Computed values

We ran PBEsol on tetragonal Al2CuRu(110) (P4/mmm) (8.6 Å thick film) and found that its surface energy is 1.84 J/m2.

When orthorhombic AlGaInP3(010) (Imm2) (7.9 Å thick film) is calculated with BLYP+D3 (remark: doubtful: it includes the strain energy of another functional's geometry), the surface energy is 0.96 J/m2.

When the (010) surface of HfZrO4 (P21/m) (5.4 Å film) is calculated with PBEsol (remark: doubtful: it includes the strain energy of another functional's geometry), the surface energy is 1.81 J/m2.

When rock-salt GaN(001) (12.7 Å thick film) is calculated with LDA (VWN) (remark: doubtful: it includes the strain energy of another functional's geometry), the surface energy is 1.25 J/m2.

When rhombohedral TaVC2(10-10) (R-3m) (5.3 Å thick film) is calculated with MACE-MPA-0 (machine-learned potential), the surface energy is 2.81 J/m2.

We ran r2SCAN on orthorhombic W2Ta2CN3(100) (Imm2) (7.3 Å thick film) and found that its surface energy is 3.12 J/m2.

We ran PBE on the (100) surface of ZrTiGe2Si2 (C2) (8.7 Å film) (remark: doubtful: it includes the strain energy of another functional's geometry) and found that its surface energy is 1.42 J/m2.

When tetragonal HgCd2Te3(100) (I-4m2) (4.7 Å thick film) is calculated with LDA (remark: doubtful: it includes the strain energy of another functional's geometry), the surface energy is 0.34 J/m2.

We ran PET-MAD-S 1.6 (machine-learned potential) on NaCl-type CaSe(001) (8.8 Å thick film) and found that its surface energy is 0.44 J/m2.

When rock-salt ZrN(001) (Fm-3m) (6.9 Å thick film) is calculated with LDA (remark: doubtful: it includes the strain energy of another functional's geometry), the surface energy is 1.81 J/m2.

We ran PET-OMAD-S (machine-learned potential) on monoclinic WTaGe2Si2(100) (C2/m) (12.3 Å thick film) and found that its surface energy is 1.78 J/m2.

We ran MACE-MPA-0 (machine-learned potential) on trigonal Al3NiPt(11-20) (P3m1) (8.3 Å thick film) and found that its surface energy is 1.40 J/m2.

We ran MACE-MPA-0 (machine-learned potential) on the (100) surface of Mg4ZnO5 (C2/m) (8.6 Å film) and found that its surface energy is 2.62 J/m2.

When tetragonal LaNaO2(001) (I41/amd) (8.5 Å thick film) is calculated with MACE-MPA-0 (machine-learned potential), the surface energy is 0.53 J/m2.

When rhombohedral ordered CdS0.8Te0.2(11-20) (R3m) (6.3 Å thick film) is calculated with PBEsol, the surface energy is 0.37 J/m2.

We ran PBEsol on hexagonal SnNaN(11-20) (P63mc) (5.0 Å thick film) and found that its surface energy is 0.87 J/m2.

We ran WC on trigonal Sn2CuAu(10-10) (P-3m1) (3.7 Å thick film) and found that its surface energy is 0.83 J/m2.

We ran MEAM (force field) on the (110) surface of MnCo3 (P4/mmm) (3.9 Å film) and found that its surface energy is 1.72 J/m2.

When β-Si3N4(0001) (P63/m) (7.3 Å thick film) is calculated with LDA (remark: doubtful: it includes the strain energy of another functional's geometry), the surface energy is 3.14 J/m2. In the lab, Si3N4 (phase not stated) shows a mean surface energy of 1.8 J/m² (powder, clean, not oxidised).

When cubic In(001) (I-43d) (9.0 Å thick film) is calculated with PET-OMat-S (machine-learned potential), the surface energy is 0.36 J/m2. In the lab, In (I4/mmm) shows a mean surface energy of 0.63 J/m² (generally measured just below the melting point).

We ran PBEsol on monoclinic Al4Ni3(001) (C2/m) (9.1 Å thick film) and found that its surface energy is 1.63 J/m2.

We ran EAM (force field) on orthorhombic CuW(010) (Cmme) (8.2 Å thick film) and found that its surface energy is 1.86 J/m2.

When the (100) surface of In3Ga2AlP6 (C2) (12.0 Å film) is calculated with r2SCAN, the surface energy is 0.77 J/m2.

We ran PET-MAD-S 1.6 (machine-learned potential) on tetragonal AlV(110) (P4/mmm) (11.3 Å thick film) and found that its surface energy is 1.92 J/m2.